First-principles data

Compound	Method	Remark	Enthalpy of the singlet transition state for step 2 of 2 relative to the separated reactants at 298 K [kJ mol⁻¹]
insertion reaction SiH2(CH3)2 + SiH2 → CH3SiH(CH3)SiH3 in the gas phase	PW6B95-D3(BJ)//ωB97X-D3(BJ)	the same calculation in ωB97M-V missed its lab check on activation energies; a lower saddle may exist	-75.5